Calculated properties

PET-OMat-S (machine-learned potential) predicts that InBSb2 (P3m1) (remark: without LO-TO splitting) has a top zone-centre optical mode of 455 cm-1.
PBE0 predicts that Ge9Si (R3m) (remark: doubtful: the k-mesh, or the interpolation on it, may be too coarse) has a calculated E_gap of 1.34 eV.